Simulation summary

Task: estimate the ωB97M-V//ωB97X-D3(BJ) result for the gas-phase dissociation Si(SiH3)F2 → Si(SiH3)F + F (remark: not checked against measurements).
Answer: D_0 5.27 eV